Zr3SOSe3Te in #8 by MACE-MPA-0 (machine-learned potential) (remark: doubtful: it includes the strain energy of another functional's geometry) -> energy of mixing ΔE_mix (reference states: Zr3S2Se3Te and Zr3O2Se3Te, both in space group Cm) -18.84 meV per atom